Co2AlGe in No. 123, neutral Al-site vacancy, 32-atom cell
functional: r²SCAN
density of states N(E) averaged over approximately EF ± 0.4 eV: 0.452 states/eV per atom

ZrMo3S6Te2 in No. 156, neutral Mo-site vacancy (site 3 of 3), 36-atom cell
functional: r²SCAN+rVV10
density of states N(E) averaged over approximately EF ± 0.4 eV: 0.357 states/eV per atom

Hf3FePt12 in No. 123, neutral Hf-site vacancy (site 1 of 2), 32-atom cell
functional: r²SCAN
density of states N(E) averaged over approximately EF ± 0.4 eV: 0.583 states/eV per atom
spin polarization ratio near the Fermi energy: -10.01 %
total spin magnetic moment of the cell: 10.19 μB
highest spin moment of any atom: 3.698 μB

WB in C2/c, Se substituting for B, 1 in 14
functional: PBEsol
density of states N(E) averaged over approximately EF ± 0.4 eV: 0.384 states/eV per atom

Y3PtPd2Sn3 in No. 157, neutral Pd-on-Y antisite defect, 27-atom cell
functional: r²SCAN
density of states N(E) averaged over approximately EF ± 0.4 eV: 0.461 states/eV per atom

TiNb2Mo3 in No. 35
functional: PBEsol
density of states N(E) averaged over approximately EF ± 0.4 eV: 0.943 states/eV per atom

MgNiSi3 in No. 12, Ni-site Al, 1 in 10
functional: PBEsol
density of states N(E) averaged over approximately EF ± 0.4 eV: 0.263 states/eV per atom

rock-salt HfC in Fm-3m
functional: PBEsol+SOC
density of states N(E) averaged over approximately EF ± 0.4 eV: 0.138 states/eV per atom

Rb2AgBr3Cl in No. 38, neutral Rb-site vacancy, 28-atom cell
functional: r²SCAN
density of states N(E) averaged over approximately EF ± 0.4 eV: 0.356 states/eV per atom

HfZrAg2 in Cmm2
functional: r²SCAN+SOC
density of states N(E) averaged over approximately EF ± 0.4 eV: 0.503 states/eV per atom

Y8CP3S4 in No. 166, S-site B (site 1 of 2), 1 in 8
functional: r²SCAN
density of states N(E) averaged over approximately EF ± 0.4 eV: 0.212 states/eV per atom

K3ZrNb2O9 in P-3m1
functional: BEEF-vdW
density of states N(E) averaged over approximately EF ± 0.4 eV: 0.409 states/eV per atom

LaIr2Al3 in No. 63, neutral Al interstitial, 24-atom cell
functional: PBEsol
density of states N(E) averaged over approximately EF ± 0.4 eV: 0.428 states/eV per atom

HfZr6N7 in C2/m, neutral Zr vacancy (site 1 of 3), 28-atom cell
functional: HSE06
density of states N(E) averaged over approximately EF ± 0.4 eV: 0.243 states/eV per atom

Sc4RhPt2Pd in No. 166, Pt-site Ni, 1 in 8
functional: BEEF-vdW
density of states N(E) averaged over approximately EF ± 0.4 eV: 0.664 states/eV per atom

Nb4CoAs in No. 124, neutral As-on-Nb antisite defect, 24-atom cell
functional: r²SCAN+rVV10
density of states N(E) averaged over approximately EF ± 0.4 eV: 0.731 states/eV per atom

Heusler Co2MnGa in No. 225
functional: r²SCAN
density of states N(E) averaged over approximately EF ± 0.4 eV: 0.790 states/eV per atom
spin polarization ratio near the Fermi energy: 7.54 %
highest spin moment of any atom: 2.947 μB
experiment: ordered moment = 3 μB (L21, for Mn)

Ba2ScIrO6 in No. 225, neutral Sc interstitial, 30-atom cell
functional: PBEsol
density of states N(E) averaged over approximately EF ± 0.4 eV: 0.278 states/eV per atom
spin polarization ratio near the Fermi energy: -29.97 %
total spin magnetic moment of the cell: 2.933 μB
highest spin moment of any atom: 0.773 μB

SnPt4Se10 in No. 164, Se-site S (site 5 of 5), 2.5% S
functional: HISS
remark: doubtful: differences from other cells or methods may come from unequal k-meshes, smearings or other settings
density of states N(E) averaged over approximately EF ± 0.4 eV: 0.049 states/eV per atom

ordered Sn0.375Si0.125Ge0.5 in No. 8, neutral Ge-site vacancy (site 1 of 8), 48-atom cell
functional: r²SCAN+SOC
remark: doubtful: a label or description may not fit the structure that was computed
density of states N(E) averaged over approximately EF ± 0.4 eV: 0.159 states/eV per atom

TaMoS3Se in No. 156, Se-site As (next to 3 Ta), 1 in 6
functional: HISS
density of states N(E) averaged over approximately EF ± 0.4 eV: 0.279 states/eV per atom

Ti2TaRu6Al3 in No. 164, neutral Al-site vacancy (site 1 of 2), 36-atom cell
functional: r²SCAN
density of states N(E) averaged over approximately EF ± 0.4 eV: 0.696 states/eV per atom

Cu3AlS4 in No. 121, S-site P, 1 in 16
functional: HSE06
density of states N(E) averaged over approximately EF ± 0.4 eV: 0.465 states/eV per atom

Mg4PtSn in R-3m
functional: LDA
density of states N(E) averaged over approximately EF ± 0.4 eV: 0.410 states/eV per atom

Ba4Zn4N in I4/mmm, Rb substituting for Ba, 1 in 16
functional: r²SCAN+SOC
density of states N(E) averaged over approximately EF ± 0.4 eV: 0.686 states/eV per atom

TaRu2Rh in P4/mmm, neutral Ta-on-Rh antisite, 32-atom cell
functional: r²SCAN
density of states N(E) averaged over approximately EF ± 0.4 eV: 0.870 states/eV per atom

Ca2Zn3InGa4 in P-4m2, neutral H interstitial, 30-atom cell
functional: r²SCAN
density of states N(E) averaged over approximately EF ± 0.4 eV: 0.267 states/eV per atom

LaRhSi in P213
functional: AM05
density of states N(E) averaged over approximately EF ± 0.4 eV: 0.476 states/eV per atom

La2Pd2Pt4Ga in C2
functional: PBEsol
density of states N(E) averaged over approximately EF ± 0.4 eV: 0.363 states/eV per atom
La2Pt6Ga–La2Pd6Ga mixing energy (C2/m endmembers as reference): -12.53 meV/atom

EuAuZn2Ge in No. 42
functional: rev-vdW-DF2+U
density of states N(E) averaged over approximately EF ± 0.4 eV: 0.344 states/eV per atom
spin polarization ratio near the Fermi energy: 5.97 %
highest spin moment of any atom: 6.721 μB

V12CuGe3 in Pmmm, neutral V vacancy (site 3 of 5), 32-atom cell
functional: r²SCAN
density of states N(E) averaged over approximately EF ± 0.4 eV: 1.134 states/eV per atom

BaSi2 in No. 191
functional: PBEsol
density of states N(E) averaged over approximately EF ± 0.4 eV: 0.523 states/eV per atom